Calculated properties

crystal	space group	functional	net spin moment [μ_B/atom]
alpha-uranium trioxide	P-3m1	HSE06 hybrid DFT	0.00
rhombohedral lanthanum oxyiodide (LaOI)	R-3m	r2SCAN+rVV10	0.00
rhombohedral GaMn6Nb5Sc	R3m	r2SCAN meta-GGA	0.01
tetragonal AlMn2Pt	I4/mmm	r2SCAN meta-GGA	0.00
RbAgAl2S4	I-4	r2SCAN+rVV10	0.00
rhombohedral Bi2Ga2Sn	R3m	r2SCAN meta-GGA	0.00
tetragonal BaLi2Te2	I4/mmm	r2SCAN+rVV10	0.00
monoclinic AuCoPd2Sn4	P2/m	r2SCAN meta-GGA	0.00
K4Co2Ta2O11	R-3m	r2SCAN+U	0.00
triclinic MoO4Y	P-1	r2SCANh	0.00
monoclinic AgAsSe2	P2_1/c	r2SCAN meta-GGA	0.00
alpha-As2Te3	C2/m	r2SCAN+D4	0.00